According to GGA-PBEsol, Cr1 Fe4 Ta4 V3 [P2/m] has a bulk modulus B_0 of 254 GPa. At the HSE level, C1 Hf4 P1 Si2 [P-3m1] shows a bulk modulus B_0 of 156 GPa. According to MACE-MPA-0 (machine-learned potential), C1 Mn3 N2 Ti9 [P-3m1] has a bulk modulus B_0 of 146 GPa. According to r²SCAN, RbScSSe [R3m] has a bulk modulus B_0 of 48 GPa. According to GGA-PBEsol, Ruddlesden-Popper Sr₂TiO₄ [I4/mmm] has a bulk modulus B_0 of 138 GPa. According to PET-MAD-S 1.6+D3(BJ) (machine-learned potential), Cs1 Na2 Se4 V1 [I-42m] has a bulk modulus B_0 of 22 GPa. According to PET-OMat-S (machine-learned potential), Ag1 Ni8 Sn3 [P-6m2] has a bulk modulus B_0 of 150 GPa. At the GGA-PBEsol level, Fe5 Mn1 Pt6 [Cmmm] (on the lattice of MnFe5Ni6) (remark: doubtful) shows a bulk modulus B_0 of 435 GPa. According to SevenNet-0 (machine-learned potential), RuGe4 [P3121] has a bulk modulus B_0 of 93 GPa. At the GGA-PBEsol level, Ba5Pt2Sn [I4/mcm] shows a bulk modulus B_0 of 30 GPa. According to vdW-DF2, Al1 Pd1 Tc1 Ti1 [F-43m] has a bulk modulus B_0 of 160 GPa. According to EAM (force field), Co1 Mo4 Ti1 [C2/m] has a bulk modulus B_0 of 188 GPa. At the GFN1-xTB (tight binding) level, Cu1 Pd6 [R-3] shows a bulk modulus B_0 of 138 GPa. At the GGA-PBEsol level, B2 Ni5 Pd1 [Immm] shows a bulk modulus B_0 of 225 GPa. At the MACE-MPA-0 (machine-learned potential) level, Al1 Fe1 La2 O6 [P4/mmm] shows a bulk modulus B_0 of 176 GPa. According to GGA-PBEsol, Ag4SbBi [F-43m] has a bulk modulus B_0 of 93 GPa.